CHF<sub>3</sub> on Si-CH<sub>3</sub>-terminated α-cristobalite SiO<sub>2</sub>(101) (4.9 Si-CH<sub>3</sub> per nm²), coverage 0.61 per nm², intact | r2SCAN+rVV10 (remark: not checked against measurements) | adsorption energy (negative if bound) -0.28 eV
SiMe3(NMe2) adsorbed on GaN(0001), with OH on three in four of the top Ga atoms and H2O on the rest, coverage 0.95 per nm², intact | rev-vdW-DF2//r2SCAN+rVV10 (remark: not checked against measurements; the slab has an unscreened polarization field; the surface is metastable, as it has a lower form; at best metastable, as a reacted form is lower in r2SCAN+rVV10) | adsorption energy (negative if bound) -0.57 eV
MoH2Cp2 adsorbed on Mo(110) precovered with 11.4 O per nm², 1.75 nm² cell | optB88-vdW//rev-vdW-DF2 (remark: the same calculation in rev-vdW-DF2 missed its lab check on clean surfaces; the layer has a lower arrangement that the search missed) | adsorption energy E<sub>ads</sub> (negative = bound) -1.82 eV
amorphous Al<sub>2</sub>O<sub>3</sub> bearing 7.2 OH per nm², with adsorbed CO, coverage 0.90 per nm², intact | HSE06-D3//r2SCAN+rVV10 (remark: not checked against measurements; one small patch, and a learned potential made the glass; the surface is metastable, as it has a lower form) | adsorption energy (negative if bound) -0.37 eV